Compound & Symmetry & Case & Method & Result & experiment \\
\hline
D024 Pd$_3$Ti & - & Ti-site Pt (site 1 of 2), 1 of 12 replaced & PBEsol & DOS within ~0.4 eV of E$_F$ 0.422 states/eV per atom & - \\
Ba3Ag8Ga3 & P-1 & - & HSE06 & DOS within ~0.4 eV of E$_F$ 0.429 states/eV per atom & - \\
GaNiF$_6$ & R-3 & Ga-site Zn, 1 of 4 replaced & vdW-DF2 & DOS within ~0.4 eV of E$_F$ 0.221 states/eV per atom; spin polarization near E$_F$ 96.33 %; net μ$_{spin}$ per cell 3 μ_B; largest local magnetic moment (spin contribution) 0.780 μ_B & - \\
Ba6RhPd2Au & R3 & - & HSE06 & DOS within ~0.4 eV of E$_F$ 0.521 states/eV per atom & - \\
AlTi$_4$GeC$_2$ & P-6m2 & - & LDA & DOS within ~0.4 eV of E$_F$ 0.410 states/eV per atom & - \\
Al$_4$Co$_6$WTi & Pmmm & - & BEEF-vdW & DOS within ~0.4 eV of E$_F$ 0.570 states/eV per atom; spin polarization near E$_F$ 25.90 %; largest local magnetic moment (spin contribution) 1.014 μ_B & - \\
AlAu$_2$ & Fmmm & - & HSE06 & DOS within ~0.4 eV of E$_F$ 0.200 states/eV per atom & - \\
D019 Ir$_3$W & - & - & mBEEF & DOS within ~0.4 eV of E$_F$ 0.553 states/eV per atom & - \\
ZnPd$_5$ & C2/m & - & HSE06 & DOS within ~0.4 eV of E$_F$ 0.815 states/eV per atom & - \\
Cu4HfZrTe6 & Cm & - & PBEsol & DOS within ~0.4 eV of E$_F$ 0.135 states/eV per atom; mixing energy relative to Cu$_2$HfTe$_3$ and Cu$_2$ZrTe$_3$ in the C2/m structure 0.061 meV/atom & - \\
MoW$_4$ & I4/m & - & TM & DOS within ~0.4 eV of E$_F$ 0.505 states/eV per atom & - \\
Fe$_3$O$_4$ & Fd-3m & - & SOGGA11 & DOS within ~0.4 eV of E$_F$ 0.897 states/eV per atom; spin polarization near E$_F$ -90.82 %; largest local magnetic moment (spin contribution) 3.415 μ_B & ordered moment = 3.7 μB (powder, for Fe, 298 K, B (octahedral) site, room temperature uncertain) \\